{"compound": "orthorhombic Li2ScTa", "space_group": "Pmm2, #25", "method": "GGA-PBEsol", "remark": "doubtful: the average over energy may be far from the value at the Fermi level itself, and can even change the other way", "density of electronic states g(E) within roughly 0.2 eV on either side of the Fermi level [states/eV per atom]": 0.807}
{"compound": "tetragonal BaCaNb2O6", "space_group": "P4/mmm, #123", "system": "on the lattice of SrCaNb2O6", "method": "LDA", "remark": "doubtful", "density of electronic states g(E) within roughly 0.2 eV on either side of the Fermi level [states/eV per atom]": 0.237}
{"compound": "B2 TiRu", "method": "GGA-PBE", "density of electronic states g(E) within roughly 0.2 eV on either side of the Fermi level [states/eV per atom]": 0.273, "average Fermi velocity [10⁵ m/s]": 6.339}
{"compound": "hexagonal PdPtSi", "space_group": "P-62m, #189", "method": "GGA-PBEsol", "density of electronic states g(E) within roughly 0.2 eV on either side of the Fermi level [states/eV per atom]": 0.175}
{"compound": "K2AgF4", "space_group": "C2/m", "method": "r²SCAN", "density of electronic states g(E) within roughly 0.2 eV on either side of the Fermi level [states/eV per atom]": 0.598}
{"compound": "D022-TiGa3", "method": "GGA-PBEsol", "density of electronic states g(E) within roughly 0.2 eV on either side of the Fermi level [states/eV per atom]": 0.356, "average Fermi velocity [10⁵ m/s]": 5.576}
{"compound": "rhombohedral Ga2Se2Te", "space_group": "R3m, #160", "system": "on the lattice of Sb2Se2Te", "method": "rev-vdW-DF2", "remark": "doubtful", "density of electronic states g(E) within roughly 0.2 eV on either side of the Fermi level [states/eV per atom]": 0.438}
{"compound": "Zn3PBi", "space_group": "Pmm2", "method": "GGA-PBEsol", "density of electronic states g(E) within roughly 0.2 eV on either side of the Fermi level [states/eV per atom]": 0.248}
{"compound": "trigonal Nb6CN2", "space_group": "P312, #149", "method": "GGA-PBEsol", "density of electronic states g(E) within roughly 0.2 eV on either side of the Fermi level [states/eV per atom]": 0.339}
{"compound": "Ge-II", "method": "r²SCAN", "density of electronic states g(E) within roughly 0.2 eV on either side of the Fermi level [states/eV per atom]": 0.383, "average Fermi velocity [10⁵ m/s]": 13.87}
{"compound": "orthorhombic Cd2Sn2S3Te", "space_group": "Pmmm, #47", "system": "at 3 GPa", "method": "GGA-PBE", "density of electronic states g(E) within roughly 0.2 eV on either side of the Fermi level [states/eV per atom]": 0.198}
{"compound": "orthorhombic Hf2GaAl", "space_group": "Cmmm, #65", "system": "-1% biaxial strain in the (010) plane", "method": "GGA-PBE", "density of electronic states g(E) within roughly 0.2 eV on either side of the Fermi level [states/eV per atom]": 0.701, "strain energy [meV per atom]": 1.972, "mean in-plane stress (negative in compression) [GPa]": -1.739}
{"compound": "monoclinic Pt3PdGeSi3", "space_group": "Pm, #6", "system": "-1% biaxial strain in the (100) plane", "method": "TPSS", "density of electronic states g(E) within roughly 0.2 eV on either side of the Fermi level [states/eV per atom]": 0.247}
{"compound": "MnP-type PtGe", "space_group": "Pnma", "system": "-0.8% biaxial strain in the (001) plane", "method": "GGA-PBEsol", "density of electronic states g(E) within roughly 0.2 eV on either side of the Fermi level [states/eV per atom]": 0.255, "strain energy [meV per atom]": 1.716, "mean in-plane stress (negative in compression) [GPa]": -1.918}
{"compound": "tetragonal Mo2Ag2Cu", "space_group": "I4mm, #107", "system": "+2.25% shear strain between [100] and [001]", "method": "GGA-PBE", "density of electronic states g(E) within roughly 0.2 eV on either side of the Fermi level [states/eV per atom]": 0.772, "strain energy [meV per atom]": 1.997, "shearing stress [GPa]": 1.832}
{"compound": "Cu2GaBSi2", "space_group": "P-6m2", "method": "LDA", "density of electronic states g(E) within roughly 0.2 eV on either side of the Fermi level [states/eV per atom]": 0.269}
{"compound": "BiSbN2Cl2", "space_group": "Cmmm", "system": "at 4.5 GPa", "method": "WC", "density of electronic states g(E) within roughly 0.2 eV on either side of the Fermi level [states/eV per atom]": 0.244}
{"compound": "tetragonal BaAl2", "space_group": "P4/nmm, #129", "method": "r²SCAN", "density of electronic states g(E) within roughly 0.2 eV on either side of the Fermi level [states/eV per atom]": 0.250}
{"compound": "orthorhombic Mg2CuO3", "space_group": "Immm, #71", "method": "GGA-PBE", "density of electronic states g(E) within roughly 0.2 eV on either side of the Fermi level [states/eV per atom]": 0.483, "spin polarisation in the vicinity of the Fermi level [%]": -73.73, "highest spin magnetic moment among all atomic sites [μB]": 0.593}
{"compound": "MoP", "space_group": "P-6m2", "method": "GGA-PBE", "density of electronic states g(E) within roughly 0.2 eV on either side of the Fermi level [states/eV per atom]": 0.405, "average Fermi velocity [10⁵ m/s]": 6.012}
{"compound": "tetragonal NbSF2", "space_group": "P4/mmm, #123", "method": "PW91", "density of electronic states g(E) within roughly 0.2 eV on either side of the Fermi level [states/eV per atom]": 0.467, "average Fermi velocity [10⁵ m/s]": 4.948}
{"compound": "monoclinic Pt3NiGeSi3", "space_group": "Pm, #6", "system": "at 4 GPa", "method": "GGA-PBE", "density of electronic states g(E) within roughly 0.2 eV on either side of the Fermi level [states/eV per atom]": 0.266}
{"compound": "GaAlO3", "space_group": "Pm-3m", "method": "AM05", "density of electronic states g(E) within roughly 0.2 eV on either side of the Fermi level [states/eV per atom]": 0.427}
{"compound": "B2 AlIr", "space_group": "Pm-3m, #221", "method": "LAK", "remark": "doubtful", "density of electronic states g(E) within roughly 0.2 eV on either side of the Fermi level [states/eV per atom]": 0.200, "average Fermi velocity [10⁵ m/s]": 3.621}
{"compound": "Ta2W2Mo", "space_group": "Fmm2", "system": "-2.4% uniaxial strain along [001]", "method": "r²SCAN", "density of electronic states g(E) within roughly 0.2 eV on either side of the Fermi level [states/eV per atom]": 0.535}
{"compound": "hexagonal Pd2Ge", "space_group": "P-62m, #189", "system": "+3% biaxial strain in the (0001) plane", "method": "GGA-PBEsol", "density of electronic states g(E) within roughly 0.2 eV on either side of the Fermi level [states/eV per atom]": 0.243, "strain energy [meV per atom]": 5.714, "mean in-plane stress (negative in compression) [GPa]": 2.256}
{"compound": "Au5Sn", "space_group": "R32", "method": "r²SCAN", "density of electronic states g(E) within roughly 0.2 eV on either side of the Fermi level [states/eV per atom]": 0.255}
{"compound": "IrCo2", "space_group": "C2/m", "method": "GGA-PBE", "density of electronic states g(E) within roughly 0.2 eV on either side of the Fermi level [states/eV per atom]": 1.438, "spin polarisation in the vicinity of the Fermi level [%]": -27.47, "highest spin magnetic moment among all atomic sites [μB]": 1.699}
{"compound": "trigonal SnVS3Se", "space_group": "P3m1, #156", "system": "at 6 GPa", "method": "LDA", "density of electronic states g(E) within roughly 0.2 eV on either side of the Fermi level [states/eV per atom]": 0.505, "highest spin magnetic moment among all atomic sites [μB]": 0.000}
{"compound": "rhombohedral TaCu", "space_group": "R-3m, #166", "method": "GGA-PBEsol", "density of electronic states g(E) within roughly 0.2 eV on either side of the Fermi level [states/eV per atom]": 0.761, "average Fermi velocity [10⁵ m/s]": 5.420}
{"compound": "monoclinic HfZr2TiN4", "space_group": "C2/m, #12", "method": "r²SCAN", "density of electronic states g(E) within roughly 0.2 eV on either side of the Fermi level [states/eV per atom]": 0.365}
{"compound": "tetragonal RuIrNiSi6", "space_group": "I4mm, #107", "system": "at 4.5 GPa", "method": "LAK", "density of electronic states g(E) within roughly 0.2 eV on either side of the Fermi level [states/eV per atom]": 0.378}